Computed values

ZrMo$_2$WTe$_8$ (space group Pm) by rVV10 (remark: doubtful: the cell and its end members may not have kept one structure) → energy of mixing ΔE$_{mix}$ (reference states: ZrMo$_3$Te$_8$ and ZrW$_3$Te$_8$, both in space group Pm) -1.614 meV per atom